First-principles data

monoclinic zirconium(IV) oxide [P21/c, #14], Pd_Zr center, total magnetization (μB): 1 for q = -1, 0 for q = -2, metastable minimum for q = -1 | DFT-r2SCAN (remark: the carrier changes its orbital on the way; from an extrapolated curve; such barriers missed their lab check, and real ones can be far lower) | classical capture barrier from the configuration-coordinate curves (electron capture at charge -1): 0.28 eV
hydroxylated m-HfO2(001) at a bridging OH coverage of 7.6 nm⁻², surface Hf atom (bonded to 6 O, and to N of the adsorbate; 1.0 Å below the adsorbate-free surface's top heavy atom; one of 2 alike) beside the adsorbed product of the step O-H* + ZrCp(NMe2)3 → O-Zr(C5H5)(NMe2)2* + HNMe2, coverage 0.95 × 10¹⁴ cm⁻² | r²SCAN+rVV10 (remark: the product may have lower forms) | shortest bond length Hf-O: 2.00 Å | longest bond length Hf-O: 2.48 Å | bond length Hf-N (to the adsorbate): 2.47 Å
pristine (0001) facet of α-phase Al2O3, surface Al atom (bonded to 3 O, and to Cl of the adsorbate; 0.4 Å above the adsorbate-free surface's top heavy atom; Al-O 1.72 to 1.75 Å, Al-adsorbate Cl 2.28 Å; one of 3 alike) beside the adsorbed product of the step SiCl3* → SiCl2* + Cl* (earlier: Si2Cl6 dissociates at its bond to SiCl3; SiCl3 = trichlorosilyl), coverage 0.73 × 10¹⁴ cm⁻² | r²SCAN ΔSCF on r²SCAN+rVV10 geometries (remark: its lab check passed, but had no case like this; the product may have lower forms) | core-level Al 2p3/2 binding-energy shift (relative to the substrate's own line): -0.25 eV | initial-state part of the Al 2p3/2 shift (relative to the substrate's own line): -0.46 eV | final-state (screening) part of the Al 2p3/2 shift (relative to the substrate's own line): 0.21 eV
amorphous SiO2 with 4.1 OH per nm², band of the bend of OH bonded to Si (mixed with the motion of the slab's own bonds; the 3rd highest in wavenumber of 3 such; one mode per cell) at the reacting site before the step O-H* + SiMe2(NMe2)2 → O-SiMe(NMe2)2* + CH4, 1.5 nm² cell | rev-vdW-DF2 (remark: not checked against measurements; one small patch, and a learned potential made the glass; less sure, as it couples to atoms that were held) | infrared intensity (per cell, field normal to the surface): 15 km/mol
individual Mo adatom on Ir(111) in the presence of 0.25 ML of coadsorbed C | transition-state theory on PBEsol (remark: not checked against measurements; the added element's arrangement is assumed; the prefactor is assumed, and may be tenfold off) | rate per path of hopping in the easiest direction (25 °C): 4.4e-19 s⁻¹ | rate per path of hopping in the easiest direction (100 °C): 1e-12 s⁻¹ | rate per path of hopping in the easiest direction (250 °C): 1.9e-05 s⁻¹ | rate per path of hopping in the easiest direction (400 °C): 0.22 s⁻¹
transition state of the gas-phase silylation Ta((CH3)3CN)(N(CH3)2)3 + SiHCl3 → Ta((CH3)3CN)(N(CH3)2)2(SiCl3) + HN(CH3)2, step 1 of 2 on the singlet surface | ωB97X-D3(BJ) | H-N distance (bond that the reaction forms): 1.34 Å | H-N Mayer bond order (bond that the reaction forms): 0.27
w-aluminium nitride, Ca_Al–Ca_Al, charge +1, spin 3/2, about C1 symmetry, nucleus: Al with 4 N at 1.86 to 1.90 Å, 3.92 Å from the atom with the most spin | DD-PBE0 on HSE06 geometries (remark: the ground state is unsure) | quadrupole coupling eQVzz/h of ²⁷Al: 6.51 MHz | net spin on the atom (in its Voronoi cell): -0.004 electrons
interstitial B transport along the Σ3 (112)[1-10] symmetric tilt grain boundary of CsCl-prototype RhAl | DFT-PBEsol (remark: not checked against measurements) | migration barrier (along [1-10]): 1.42 eV | migration barrier (along [11-1]): 1.73 eV | migration barrier in the easiest direction minus the bulk's: 0.86 eV | migration barrier in the easiest direction minus the bulk's, plus the segregation energy: -1.36 eV
beta-Ga2O3 [C2/m], vanadium (V, which isn't a vacancy) on Ga's site, charge 0, spin 1, on the Ga site with 6 O at a mean 2.00 Å, about Cs symmetry, nucleus: Ga with 4 O at 1.83 to 1.86 Å, 3.34 Å from the atom with the most spin, mean of 2 alike | r²SCAN on HSE06 geometries (remark: the isotropic part lacks core polarization; in a test radical the isotropic part was over 25% off the all-electron value) | isotropic ⁶⁹Ga hyperfine coupling a: 29.5 MHz | axial ⁶⁹Ga hyperfine coupling b (A∥ = a + 2b): 1.20 MHz
CoAl (cobalt monoaluminide) [Pm-3m, #221], Br_i migration | DFT-r2SCAN (remark: not checked against measurements; run without spin, though r2SCAN would give the crystal moments; the small cell strains the interstitial, raising its energy; the small cell strains the saddle, raising its energy) | migration barrier for diffusion in three dimensions (without zero-point energy): 0.49 eV | migration barrier for diffusion in three dimensions (with zero-point energy): 0.48 eV
Ge(111) surface with each topmost Ge atom bonded to one H atom, etch step (*Ge)SiHCl2 + HCl(g) → *GeH + SiHCl3(g) (HCl breaking the last Si-Ge back bond), lateral cell size: 1.25 nm² | HSE06-D3(BJ)//r²SCAN+rVV10 (remark: r2SCAN+rVV10 missed its lab check on barriers) | activation barrier (from the adsorbed state): 1.61 eV | transition-state energy (relative to the separated reactants): 1.37 eV | reverse barrier (from the adsorbed products): 1.97 eV | overall barrier (largest rise from any state to a later one, desorption included): 1.61 eV
zinc-blende gallium monoarsenide [F-43m, #216], N_As–Si_Ga, charge 0, spin 1/2, about Cs symmetry, nucleus: Si with 1 N at 1.83 Å and 3 As at 2.45 to 2.46 Å, part of the defect and with the most spin | r²SCAN on HSE06 geometries (remark: this charge is never the stable one; probably depends on the cell's size) | net spin on the atom (in its Voronoi cell): 0.098 electrons